- the reaction Al(CH3)3Cl* + Rh(PF3)2* → Rh(CH3)(PF3)2* + Al(CH3)2Cl* on Rh(100): harmonic transition-state theory on rev-vdW-DF2 (remark: this method missed its lab check on barriers; a bond is so stretched that an adsorbate may be little more than its pieces; only an estimate, as no saddle converged) log10(k$_{rev}$/s⁻¹) at 300 °C, per site at unit coverages -2.3
- elementary reaction Ta(NH)I$_{4}$* + H* → Ta(NH)I$_{3}$* + HI* on ε-TaN(10$\bar{1}$1) with N termination: harmonic transition-state theory on rev-vdW-DF2 (remark: this method missed its lab check on barriers; a pose with a barely broken bond is lower; a much lower path may exist) log10(k$_{rev}$/s⁻¹) at 300 °C, per site at unit coverages 6.6
- reaction Al(iPr-amd)(CH3)2* → Al(CH3)2* + iPr-amd* on Co(0001), iPr-amd: N,N'-diisopropylacetamidinate: harmonic transition-state theory on RPBE//rev-vdW-DF2 (remark: the barrier may be far too high, as the path may not begin at the reactant's lowest pose; only an estimate, as no saddle converged) log10(k$_{rev}$/s⁻¹) at 300 °C, per site at unit coverages -7.0, common logarithm of the reaction probability per molecule striking the surface from the gas at 300 °C -38.6
- CoCl$_{2}$* + H* → CoCl* + HCl* on Co/Si-terminated CoSi(100) with 15.4 H·nm⁻² preadsorbed, surface cell area 1.17 nm²: harmonic transition-state theory on optB88-vdW//rev-vdW-DF2 (remark: the same calculation in rev-vdW-DF2 missed its lab check on clean surfaces' barriers; the program warned about an electronic state; no saddle, and the path may rise further) log10(k$_{rev}$/s⁻¹) at 300 °C, per site at unit coverages 4.0
- HCN* → CH* + N* on Si-terminated tetragonal WSi$_{2}$(112) with 14.5 preadsorbed Si atoms/nm², surface cell area 1.24 nm²: harmonic transition-state theory on optB88-vdW//rev-vdW-DF2 (remark: the same calculation in rev-vdW-DF2 missed its lab check on clean surfaces' barriers; the surface itself rearranges; the search may have missed a lower arrangement of the layer) log10(k$_{rev}$/s⁻¹) at 300 °C, per site at unit coverages -4.0, common logarithm of the reaction probability per molecule striking the surface from the gas at 300 °C 0.0
- surface reaction Ni(cyclo[CCHCHCHCH])(NO)(ads) → Ni(NO)(ads) + cyclo[CCHCHCHCH](ads) on Ni$_{2}$Al$_{3}$(10$\bar{1}$1) (Al termination): harmonic transition-state theory on r2SCAN+rVV10//rev-vdW-DF2 (remark: the same calculation in rev-vdW-DF2 missed its lab check on barriers; a ligand is bound by another atom than usual; the surface itself rearranges; a lower path, on which other bonds change too, may exist; a lower minimum than the products' lies just after the saddle; DFT didn't follow the whole path) log10(k$_{rev}$/s⁻¹) at 300 °C, per site at unit coverages -5.3
- splitting of surface-bound SiIN(CH$_{3}$)$_{2}$ into surface-bound SiN(CH$_{3}$)$_{2}$ and one iodine adatom on the silicon/titanium-terminated (131) face of C54 TiSi$_{2}$ (a-axis shortest, c-axis longest): harmonic transition-state theory on RPBE//rev-vdW-DF2 log10(k$_{rev}$/s⁻¹) at 300 °C, per site at unit coverages 5.5
- Al(C$_{2}$H$_{5}$)I* → Al(C$_{2}$H$_{5}$)* + I* on the Al-terminated D0₂₃ ZrAl$_{3}$(110) surface: harmonic transition-state theory on RPBE//rev-vdW-DF2 (remark: no saddle was found on the path) log10(k$_{rev}$/s⁻¹) at 300 °C, per site at unit coverages 11.1
- conversion of adsorbed RuCl2(CO)3 and adsorbed silicon into adsorbed RuCl(CO)3 and adsorbed SiCl on Ru(0001): harmonic transition-state theory on RPBE//rev-vdW-DF2 (remark: a ligand is bound by another atom than usual; only an estimate, as no saddle converged; further bonds break past the saddle) log10(k$_{rev}$/s⁻¹) at 300 °C, per site at unit coverages 1.2
- reaction Ti(NH3)CpCl3* → TiCpCl3* + NH3* on N/Ti-terminated TiN(100): harmonic transition-state theory on r2SCAN+rVV10//rev-vdW-DF2 (remark: the same calculation in rev-vdW-DF2 missed its lab check on barriers; an adsorbed state has a lower form, perhaps behind a barrier) log10(k$_{rev}$/s⁻¹) at 300 °C, per site at unit coverages 10.0
- SiH$_{4}$* dissociation into SiH$_{3}$* + H* on the Mo(110) surface at an acac coverage of 1.7 nm⁻², 1.75 nm² cell, acac: acetylacetonate: harmonic transition-state theory on rev-vdW-DF2 (remark: this method missed its lab check on clean surfaces' barriers; an adsorbed state may be short-lived; the search may have missed a lower arrangement of the layer; no saddle, as the path falls straight to the products) log10(k$_{rev}$/s⁻¹) at 300 °C, per site at unit coverages 7.6
- the reaction AlH(CH3)2I* + Cu* → Al(CH3)2I* + CuH* on Al/Cu-terminated θ-CuAl2(101): harmonic transition-state theory on r2SCAN+rVV10//rev-vdW-DF2 (remark: the same calculation in rev-vdW-DF2 missed its lab check on barriers; an adsorbate has partly split; further bonds break past the saddle) log10(k$_{rev}$/s⁻¹) at 300 °C, per site at unit coverages 11.8
- surface reaction Al(CH$_{3}$)$_{3}$(ads) + NiCl$_{2}$(ads) → Al(CH$_{3}$)$_{3}$Cl(ads) + NiCl(ads) on Ni(111): harmonic transition-state theory on r2SCAN+rVV10//rev-vdW-DF2 (remark: the same calculation in rev-vdW-DF2 missed its lab check on barriers; a bond is so stretched that an adsorbate may be little more than its pieces; only an estimate, as no saddle converged) log10(k$_{rev}$/s⁻¹) at 300 °C, per site at unit coverages 10.0
- the reaction SiH4* → SiH3* + H* on Ni/Si-terminated NiSi(111) precovered with 1.9 (EtCp) per nm², 1.54 nm² cell: harmonic transition-state theory on rev-vdW-DF2 (remark: this method missed its lab check on clean surfaces' barriers; the saddle has no imaginary mode on a rigid slab) log10(k$_{rev}$/s⁻¹) at 300 °C, per site at unit coverages 1.1, log10 of the reactive sticking coefficient at 300 °C, neglecting site blocking by the layer -1.7
- CO$_{2}$* dissociation to CO* + O* on the Al/Co termination of CoAl(110), CO-precovered at 6.6 nm⁻², surface cell area 0.91 nm²: harmonic transition-state theory on RPBE//rev-vdW-DF2 (remark: the layer rearranges into a higher form than its reference, and a lower one may exist) log10(k$_{rev}$/s⁻¹) at 300 °C, per site at unit coverages -2.2
- elementary step O$_{3}$* → O$_{2}$* + O* on CH$_{2}$CHCH$_{2}$-covered Ir(211) with 1.8 preadsorbed CH$_{2}$CHCH$_{2}$ per nm², surface cell area 1.09 nm²: harmonic transition-state theory on r2SCAN+rVV10//rev-vdW-DF2 (remark: the same calculation in rev-vdW-DF2 missed its lab check on clean surfaces' barriers; no saddle, as the path falls straight to the products) log10(k$_{rev}$/s⁻¹) at 300 °C, per site at unit coverages -12.2, log10 of the reactive sticking coefficient at 300 °C, neglecting site blocking by the layer 0.0
- the reaction SiH2I2* → SiH2I* + I* on Si-terminated PtSi(011) (axes b < a < c) precovered with 6.3 I per nm², 1.58 nm² cell: harmonic transition-state theory on RPBE//rev-vdW-DF2 (remark: the surface itself rearranges; the barrier may be too high, as the path starts above the reactants' lowest state; the layer rearranges into a higher form than its reference, and a lower one may exist) log10(k$_{rev}$/s⁻¹) at 300 °C, per site at unit coverages 8.8
- fluorine transfer from adsorbed SiF$_{3}$N(CH$_{3}$)$_{2}$ to the Si-terminated HfSi(210) surface (b < c < a setting) to form adsorbed SiF$_{2}$N(CH$_{3}$)$_{2}$: harmonic transition-state theory on RPBE//rev-vdW-DF2 (remark: the barrier may be too low, as DFT didn't follow the whole path; DFT didn't follow the whole path) log10(k$_{rev}$/s⁻¹) at 300 °C, per site at unit coverages 1.2, common logarithm of the reaction probability per molecule striking the surface from the gas at 300 °C -11.4
- formation of NH$_{2}$NH* and HBr* from N$_{2}$H$_{4}$* and Br* on the (001) facet of β-Mo$_{2}$N terminated by both molybdenum and nitrogen: harmonic transition-state theory on r2SCAN+rVV10//rev-vdW-DF2 (remark: the same calculation in rev-vdW-DF2 missed its lab check on barriers; no saddle, and the path may rise further) log10(k$_{rev}$/s⁻¹) at 300 °C, per site at unit coverages 11.8
- H$_{2}$O* + O* → 2 OH* on the Si/Ti-terminated Ti$_{5}$Si$_{3}$(0001) surface: harmonic transition-state theory on RPBE//rev-vdW-DF2 (remark: the program warned about an electronic state; the barrier may be too low, as DFT didn't follow the whole path) log10(k$_{rev}$/s⁻¹) at 300 °C, per site at unit coverages 4.6
- acac(ads) + H$_{2}$O$_{2}$(ads) → Hacac(ads) + OOH(ads) on Cu(111), Hacac: acetylacetone (enol), acac: acetylacetonate: harmonic transition-state theory on RPBE//rev-vdW-DF2 log10(k$_{rev}$/s⁻¹) at 300 °C, per site at unit coverages 9.9
- the reaction SiHCl3* → SiHCl2* + Cl* on Si-terminated CoSi2(111) precovered with 16.1 Si per nm², 1.12 nm² cell: harmonic transition-state theory on RPBE//rev-vdW-DF2 log10(k$_{rev}$/s⁻¹) at 300 °C, per site at unit coverages -2.0, common logarithm of the reaction probability per molecule striking the surface from the gas at 300 °C -14.9
- Si$_{2}$H$_{6}$* → SiH$_{3}$SiH$_{2}$* + H* on Ru/Si-terminated CsCl-type RuSi(110) with 14.4 Si/nm² preadsorbed, surface cell area 0.97 nm²: harmonic transition-state theory on optB88-vdW//rev-vdW-DF2 (remark: the same calculation in rev-vdW-DF2 missed its lab check on clean surfaces' barriers; the surface itself rearranges) log10(k$_{rev}$/s⁻¹) at 300 °C, per site at unit coverages 1.7
- the reaction Zn(C2H5)* + WOF4* → Zn(C2H5)F* + WOF3* on W(110): harmonic transition-state theory on optB88-vdW//rev-vdW-DF2 (remark: the same calculation in rev-vdW-DF2 missed its lab check on barriers; an adsorbate has partly split; a lower path, on which other bonds change too, may exist; only an estimate, as no saddle converged) log10(k$_{rev}$/s⁻¹) at 300 °C, per site at unit coverages -2.4